First-principles data

| crystal | space group | method | remark | ω$_{max}$(Γ) [cm^-1] |
|---|---|---|---|---|
| rhombohedral InSbSe$_{2}$ | No. 160 | rVV10 | without LO-TO splitting | 158 |